Computed values

CHC_ads → CH_ads + C_ads step on Si-terminated TiSi2(111) with the C54 structure
functional: r²SCAN+rVV10//rev-vdW-DF2
remark: not checked against measurements; the surface itself rearranges
reaction energy (each species adsorbed separately): -0.34 eV

the reaction C2H4* → CH2CH* + H* on Mo(110) precovered with 8.0 O per nm², 1.12 nm² cell
functional: RPBE//rev-vdW-DF2
remark: not checked against measurements; the layer rearranges into a higher form than its reference, and a lower one may exist
reaction energy (each species adsorbed separately): 0.18 eV

CF4* dissociation to CF3* + F* at the (211) surface of rhodium
functional: optB88-vdW//rev-vdW-DF2
remark: not checked against measurements
reaction energy (each species adsorbed separately): -0.84 eV

a-Si3N4 surface bearing 4.3 NH2 groups and 4.3 NH groups per nm², reaction N-H* + SiH2I2 → N-SiH2I* + HI, A = 1.16 nm² per cell
functional: optB88-vdW//r²SCAN+rVV10
remark: not checked against measurements; its edge-sharing tetrahedra may be unusually reactive; one patch of a glass that a learned potential made; the adsorbed by-product has given its proton to another atom; the slab has a lower form
reaction energy (from the separated reactants to the adsorbed products): -1.52 eV
desorption energy of the gaseous product: 1.15 eV

Si(110), with one H on each top Si atom, reaction Si-H* + PH2(tBu) → Si-PH(tBu)* + H2 (PH2(tBu) = (tert-butyl)phosphine), 1.25 nm² cell
functional: rev-vdW-DF2//r²SCAN+rVV10
remark: not checked against measurements
reaction energy (from the separated reactants to the adsorbed products): -0.32 eV
reaction energy (from the separated reactants to the separated products): -0.26 eV
desorption energy of the gaseous product: 0.06 eV

surface decomposition of Cu(C2H5)* to Cu(C2H4)* + H* on the Al termination of θ-CuAl2(001)
functional: RPBE//rev-vdW-DF2
remark: this method puts whole depositions too far uphill
reaction energy (each species adsorbed separately): 0.36 eV

reaction Al(EtCp)* → Al* + (EtCp)* on Al/Ir-terminated IrAl(110)
functional: RPBE//rev-vdW-DF2
remark: this method puts whole depositions too far uphill
reaction energy (each species adsorbed separately): 1.16 eV

dried a-SiO2 with strained, exposed Si sites and 1.4 free OH/nm², reaction Hf(NMe2)4 → HfC4H12N2* + C2H6N* + C2H6N* (Hf(NMe2)4 = tetrakis(dimethylamido)hafnium) at a full inhibitor layer of butanethiol (bound by BuSH → C4H9S* + H*; 0.7 per nm²), A = 1.45 nm² per cell
functional: ωB97M-V//r²SCAN+rVV10
remark: not checked against measurements; one patch of a glass that a learned potential made; the slab has a lower form
reaction energy (from the separated reactants to the adsorbed products): -2.28 eV

amorphous MoO3 surface bearing 4.1 OH groups per square nanometer, a model of the native oxide on Mo metal, reaction O-H* + HfCl4 → O-HfCl3* + HCl at a full inhibitor layer of aniline (bound by aniline + OH* → C6H6N* + H2O; 2.7 per nm²), A = 1.46 nm² per cell
functional: HSE06-D3(BJ)//r²SCAN+rVV10
remark: not checked against measurements; a structure isn't fully relaxed; one patch of a glass that a learned potential made
reaction energy (from the separated reactants to the separated products): -0.80 eV

SiH3* dissociation to SiH2* + H* at the (0001) surface of ruthenium
functional: RPBE//rev-vdW-DF2
remark: not checked against measurements
reaction energy (each species adsorbed separately): -0.11 eV

otherwise clean Si0.5Ge0.5(001)-2×1, strained to the lattice of Si (−2.0%), reaction PH* → P* + H* (decomposition of an adsorbed fragment; the group's H moves to a surface Si atom that is two bonds from its site) bridging the two atoms of one dimer (Si and Si), 2.36 nm² cell
functional: RPBE//r²SCAN+rVV10
remark: not checked against measurements; one random arrangement of the alloy; the path was followed in a higher electronic state
reaction energy: 0.08 eV

Al2O3 (amorphous), reaction Al-O + CH3OH → Al-OCH3 + H-O of one molecule with one Al-O bond, attack on Al bonded to 5 O, cleaving one typical 1.77 Å bond to O that links 3 Al, at 127° and 130° to that bond
functional: rev-vdW-DF2 on r²SCAN+rVV10 geometries
remark: the same calculation in r2SCAN+rVV10 missed its lab check on reaction energies; a learned potential made the glass; other bonds change too; the search is unsure in glasses with a metal; the molecule splits at another bond first
reaction energy (from the free gas and the empty glass, negative if favourable): 2.33 eV

decomposition of adsorbed SiH3N(CH3)2 to adsorbed N(CH3)2 and adsorbed SiH3 on Co/Si-terminated CoSi(100)
functional: r²SCAN+rVV10//rev-vdW-DF2
remark: not checked against measurements; the slab's lower magnetic state isn't used
reaction energy (each species adsorbed separately): -0.06 eV

NH2/OH/NH-terminated amorphous Si2N2O (1.7, 3.4 and 3.4 groups/nm², respectively), reaction N-H* + PH2(tBu) → N-PH(tBu)* + H2 (PH2(tBu) = (tert-butyl)phosphine), A = 1.18 nm² per cell
functional: optB88-vdW//r²SCAN+rVV10
remark: not checked against measurements; its edge-sharing tetrahedra may be unusually reactive; one patch of a glass that a learned potential made; the gaseous product is hardly bound there; the slab has a lower form
reaction energy (from the separated reactants to the adsorbed products): -0.09 eV

the reaction Ir(Cp)* → Ir(cyclo[CCHCHCHCH])* + H* on Ir(211)
functional: r²SCAN+rVV10//rev-vdW-DF2
remark: this method puts whole depositions too far uphill
reaction energy (each species adsorbed separately): -0.32 eV

the reaction SiBr4* → SiBr3* + Br* on Si-terminated NbSi2(10-12)
functional: optB88-vdW//rev-vdW-DF2
remark: not checked against measurements
reaction energy (each species adsorbed separately): -1.41 eV